Sc6Au5In in Immm by DFT (r2SCAN) → ħω_p (intraband, unscreened) 4.11 eV, unscreened plasma energy (minimum over polarisation directions) 3.94 eV, lowest plasmon excitation energy 12.05 eV, −ε_1/ε_2 at 633 nm 0.06, total solar absorptance of an opaque surface 45 %, daylight transmission at 10 nm thickness 46 %
MgPd6Y in P4/mmm by DFT (r2SCAN) → ħω_p (intraband, unscreened) 4.54 eV, lowest plasmon excitation energy 8.38 eV, total solar absorptance of an opaque surface 43 %, daylight transmission at 10 nm thickness 22 %, hyperbolic bandwidth 0.00 eV, ⟨ε_2^inter⟩ (800–2500 nm) 26
CuDy2Ge6 in Amm2 by DFT (r2SCAN) → ħω_p (intraband, unscreened) 3.96 eV, unscreened plasma energy (minimum over polarisation directions) 2.89 eV, lowest plasmon excitation energy 16.09 eV, −ε_1/ε_2 at 633 nm 0.23, total solar absorptance of an opaque surface 36 %, daylight transmission at 10 nm thickness 21 %
AgIn in P21/m by DFT (r2SCAN) → ħω_p (intraband, unscreened) 7.54 eV, unscreened plasma energy (minimum over polarisation directions) 6.68 eV, lowest plasmon excitation energy 10.07 eV, −ε_1/ε_2 at 633 nm 1.1, total solar absorptance of an opaque surface 19 %, daylight transmission at 10 nm thickness 17 %
NiSi2Ta2 in C2/m by DFT (r2SCAN) → ħω_p (intraband, unscreened) 2.30 eV, unscreened plasma energy (minimum over polarisation directions) 2.15 eV, lowest plasmon excitation energy 21.15 eV, total solar absorptance of an opaque surface 46 %, daylight transmission at 10 nm thickness 23 %, hyperbolic bandwidth 0.00 eV
MgZn4Al2 in I4/mmm by DFT (r2SCAN) → ħω_p (intraband, unscreened) 7.80 eV, unscreened plasma energy (minimum over polarisation directions) 7.65 eV, lowest plasmon excitation energy 13.53 eV, −ε_1/ε_2 at 633 nm 1.2, total solar absorptance of an opaque surface 17 %, daylight transmission at 10 nm thickness 10 %
MgNbSc in P4/nmm by DFT (r2SCAN) → ħω_p (intraband, unscreened) 3.36 eV, unscreened plasma energy (minimum over polarisation directions) 2.16 eV, lowest plasmon excitation energy 12.65 eV, −ε_1/ε_2 at 633 nm 0.37, total solar absorptance of an opaque surface 37 %, daylight transmission at 10 nm thickness 24 %
C2GaV5 in Immm by DFT (r2SCAN) → ħω_p (intraband, unscreened) 3.23 eV, unscreened plasma energy (minimum over polarisation directions) 2.48 eV, lowest plasmon excitation energy 22.05 eV, total solar absorptance of an opaque surface 42 %, daylight transmission at 10 nm thickness 21 %, hyperbolic bandwidth 0.00 eV
InIr2Y6 in Immm by DFT (r2SCAN) → ħω_p (intraband, unscreened) 1.64 eV, unscreened plasma energy (minimum over polarisation directions) 1.53 eV, lowest plasmon excitation energy 12.80 eV, −ε_1/ε_2 at 633 nm 0.01, total solar absorptance of an opaque surface 44 %, daylight transmission at 10 nm thickness 25 %
Ca3Ga8Al3 in Immm by DFT (r2SCAN) → ħω_p (intraband, unscreened) 4.76 eV, unscreened plasma energy (minimum over polarisation directions) 3.87 eV, lowest plasmon excitation energy 13.69 eV, −ε_1/ε_2 at 633 nm 0.09, total solar absorptance of an opaque surface 33 %, daylight transmission at 10 nm thickness 13 %
Al6Au2Zn in Immm by DFT (r2SCAN) → ħω_p (intraband, unscreened) 6.40 eV, unscreened plasma energy (minimum over polarisation directions) 6.07 eV, lowest plasmon excitation energy 15.95 eV, total solar absorptance of an opaque surface 38 %, daylight transmission at 10 nm thickness 36 %, hyperbolic bandwidth 0.00 eV
Al4PdRu3 in Pmmm by DFT (r2SCAN) → ħω_p (intraband, unscreened) 5.28 eV, unscreened plasma energy (minimum over polarisation directions) 4.83 eV, total solar absorptance of an opaque surface 44 %, daylight transmission at 10 nm thickness 33 %, ⟨ε_2^inter⟩ (800–2500 nm) 22
AgAlGaZr in Pmmm by DFT (r2SCAN) → ħω_p (intraband, unscreened) 4.92 eV, unscreened plasma energy (minimum over polarisation directions) 4.38 eV, lowest plasmon excitation energy 14.52 eV, total solar absorptance of an opaque surface 46 %, daylight transmission at 10 nm thickness 24 %, hyperbolic bandwidth 0.00 eV
LiNi3Si in Cmcm by DFT (r2SCAN) → ħω_p (intraband, unscreened) 4.61 eV, unscreened plasma energy (minimum over polarisation directions) 4.37 eV, lowest plasmon excitation energy 18.71 eV, −ε_1/ε_2 at 633 nm 0.32, total solar absorptance of an opaque surface 38 %, daylight transmission at 10 nm thickness 31 %
AgBa2Mg3Sn4 in P-4m2 by DFT (r2SCAN) → ħω_p (intraband, unscreened) 3.36 eV, unscreened plasma energy (minimum over polarisation directions) 1.98 eV, lowest plasmon excitation energy 11.05 eV, total solar absorptance of an opaque surface 45 %, daylight transmission at 10 nm thickness 27 %, hyperbolic bandwidth 0.40 eV
Ca2Ir2B in Immm by DFT (r2SCAN) → ħω_p (intraband, unscreened) 3.58 eV, unscreened plasma energy (minimum over polarisation directions) 2.36 eV, lowest plasmon excitation energy 11.82 eV, total solar absorptance of an opaque surface 54 %, daylight transmission at 10 nm thickness 33 %, hyperbolic bandwidth 0.00 eV